First-principles data

With DFT-PBEsol, we obtain for rhombohedral GeSe an elastic constant C33 of 58.84 GPa, an elastic constant C44 of 44.20 GPa, a ν_VRH of 0.217, a longitudinal sound speed in the polycrystalline material of 4.109 km s⁻¹, a polycrystalline shear wave velocity of 2.471 km s⁻¹ and an elastic Debye temperature θD of 290.9 K. Calculations on monoclinic Li3AlGa2S3Se3 (Cm, monoclinic) with r²SCAN+D3(BJ) (remark: doubtful) yield a directional harmonic mean hole mass ⟨1/mh*⟩⁻¹ of 0.429 mₑ. With DFT-PBEsol, we obtain for trigonal AlBN2 (P3m1, trigonal) (-2% biaxial strain in the (0001) plane) a lowest optical phonon frequency at Γ (imaginary shown as negative) of 299.3 cm⁻¹ and an average ε∞ of 4.951. With PET-MAD-S 1.6+D3(BJ) (machine-learned potential), we obtain for monoclinic ordered Hf0.5Ti0.5Br4 (P2, monoclinic) an atomic volume of 30.9 Å³ per atom. With PET-OMat-S (machine-learned potential), we obtain for orthorhombic ZrWSi4 (Amm2, orthorhombic) a lowest optical phonon frequency at Γ (imaginary shown as negative) of 68.05 cm⁻¹. Calculations on rhombohedral AgAuCd2Bi2 (R3m, rhombohedral) (-0.5% biaxial strain in the (0001) plane) with DFT-PBE yield a cell length a of 4.807 angstrom, a lattice parameter c of 23.74 angstrom, a density ρ of 9.939 g/cm³, an avg. NN distance rNN of 2.947 angstrom, a shortest Au–neighbor distance in the first coordination shell of 2.946 angstrom and a maximum first-shell bond length around gold of 2.961 angstrom. With PBE+D3(BJ), we obtain for 6H-SiC (started as P63mc) (remark: doubtful: it includes the strain energy of another functional's geometry) an energy per atom referenced to the Pmma structure of -793.7 meV atom⁻¹. Calculations on orthorhombic LaMnCo (Imma, orthorhombic) (+1.5% biaxial strain in the (001) plane) with LDA (VWN) yield a density of electronic states g(E) within roughly 0.2 eV on either side of the Fermi level of 0.925 states/eV per atom, a spin polarization near the Fermi level of -10.03 % and a max. atomic spin moment ms of 2.700 Bohr magnetons.